First-principles data

r²SCAN run on NiRh3Be3 (space group R-3) finished: density = 8.80 g/cm³, energy above competing phases = 38 meV/atom, cohesive energy = 5.13 eV/atom, states at Fermi level = 0.44 per eV per atom